First-principles data

## orthorhombic Li3VF6
r2SCAN+U results
Pugh's ductility index (B/G): 2.14
longitudinal sound velocity: 5.69 km s⁻¹
speed of sound (transverse waves): 3.05 km s⁻¹
average speed of sound: 3.41 km s⁻¹
Debye temperature θ_D: 470 K
glass limit of κ_lat: 1.4 W/(m·K)

## SnP2 (Cmmm, no. 65)
DFT-r2SCAN results
unscreened free-electron (Drude) plasma energy: 5.43 eV
minimum Drude plasma frequency over polarization directions: 5.01 eV
energy of the lowest plasmon mode: 16.30 eV
onset of interband transitions: 0.48 eV
opaque-surface solar absorptance α_sol: 48 %
daylight transmission at 10 nm thickness: 30 %